DFT results

When Co1 In2 Ni1 (space group P3m1) is calculated with PBEsol, the magnetic moment is 0.48 μB/atom. We ran HSE06 on La1 Mn1 N1 P1 (space group P4/nmm) (-1.5% biaxial strain parallel to (001)) and found that its magnetic moment is 0.48 μB/atom. We ran v2-sregTM on Ca2 Mg1 O6 Rh1 (space group R3̄) and found that its magnetic moment is 0.29 μB/atom. We ran PBEsol on Sc1 Si1 Sm1 (space group I4/mmm) (in the LuScSi lattice) and found that its magnetic moment is 2.02 μB/atom. When Cr3 Mg1 Te8 V1 (space group R3m) is calculated with HSE06, the magnetic moment is 0.74 μB/atom. When Al2 Fe1 Ir2 Mn1 Ta2 (space group P4̄m2) is calculated with PBEsol, the magnetic moment is 0.12 μB/atom. When Co6 Ir3 Mo1 Nb2 (space group Pmmm) is calculated with r2SCAN (remark: doubtful: the cells may be in different spin or electronic states, so their differences needn't come from the stated change), the magnetic moment is 0.28 μB/atom. When Cu1 F4 Pt1 (space group Immm) (uniaxial [100] strain of +3%, laterally clamped) is calculated with r2SCAN+D3(BJ), the magnetic moment is 0.11 μB/atom. We ran r2SCAN on D019 Fe3Ga (space group P63/mmc) (-2% biaxial strain in the (0001) plane) and found that its magnetic moment is 1.78 μB/atom. We ran BEEF-vdW on Au5 Cr1 (space group C2/m) (uniaxial [001] strain of +2%, laterally clamped) and found that its magnetic moment is 0.00 μB/atom. When Fe2 Mn3 Ni1 Pt2 (space group Pmm2) is calculated with r2SCAN, the magnetic moment is 2.13 μB/atom. When Co1 F4 Li1 (space group Cmmm) is calculated with HSE06 (remark: not the ground state), the magnetic moment is 0.00 μB/atom. We ran r2SCAN on Cr1 Mg5 Ni2 O8 (space group P4/mmm) and found that its magnetic moment is 0.45 μB/atom. We ran PBEsol on Cr1 Pt5 (space group P4/mmm) and found that its magnetic moment is 0.08 μB/atom. We ran optPBE-vdW on NiAlCl6 (space group C2/m) (+3% biaxial strain in the (100) plane) and found that its magnetic moment is 0.12 μB/atom. When rutile VO2 (space group P42/mnm) (+0.75% uniaxial strain along [110]) is calculated with HSE06, the magnetic moment is 0.33 μB/atom. When Ti2CrCN2 (space group Fmm2) is calculated with r2SCAN, the magnetic moment is 0.00 μB/atom. When Fe1 K1 O3 (space group Pm3̄m) is calculated with PBEsol, the magnetic moment is 0.77 μB/atom. We ran mBEEF on Fe2Rh5Cu (space group I4/mmm) and found that its magnetic moment is 0.03 μB/atom. We ran LDA on Pr2O2S (space group P-3m1) and found that its magnetic moment is 0.80 μB/atom. We ran WC on Fe1 Ge2 Nb1 (space group Pmmn) (90° spiral magnetic order) and found that its magnetic moment is 0.00 μB/atom. When La2 Ni1 O6 Sn1 (space group P4/mmm) (under an applied pressure of 1.5 GPa) is calculated with r2SCAN, the magnetic moment is 0.20 μB/atom. We ran PBEsol+SOC on GdHfN2 (space group R-3m) and found that its magnetic moment is 1.70 μB/atom. We ran r2SCAN+D3(BJ) on α-oxygen (space group C2/m) and found that its magnetic moment is 1.00 μB/atom. When MnPtPdNi (space group P2/m) is calculated with r2SCAN, the magnetic moment is 1.34 μB/atom. When Ag1 Co1 (space group R3̄m) (↑↓↑↓ spin stacking of (112̄0) planes) is calculated with LDA, the magnetic moment is 0.00 μB/atom. We ran r2SCAN+rVV10 on NbCoSe2 (space group P-4m2) (+2.4% biaxial strain in the (001) plane) and found that its magnetic moment is 0.15 μB/atom. We ran OFR2 on UFeS3 (space group Cmcm) (+1.6% uniaxial strain along [001]) and found that its magnetic moment is 0.40 μB/atom. When Ca3 Ni1 O6 Ti1 (space group R3̄c) is calculated with r2SCAN, the magnetic moment is 0.18 μB/atom. We ran LDA+U on Cl2 O1 Pu2 S1 (space group P4̄m2) and found that its magnetic moment is 1.67 μB/atom. When TaCoPd6 (space group P-6m2) is calculated with r2SCAN, the magnetic moment is 0.31 μB/atom. When Ga1 Mn1 Sc1 (space group P4/nmm) is calculated with LDA, the magnetic moment is 0.58 μB/atom.